DFT results

According to r2SCAN meta-GGA, the Ru_Co-O_i pair in Co [Fm-3m, cubic] (108-site supercell, pair separation 2.03 Å, 4 common host neighbors, O coordinated by 5 Co) has a local magnetic moment on Ru of 1.18 μB and a local magnetic moment on O of 0.15 μB.

According to DFT (PBEsol), the solute Ru on the (111) surface of Rh [Fm-3m] (unreconstructed, with the B step (close-packed, with a triangular microfacet), on the vicinal (332) surface with terraces 12.3 Å wide, one Ru per 8.0 Å of step, with Ru in place of a top-layer Rh atom in the terrace's middle) has a local magnetic moment on Ru of 0.0 μB.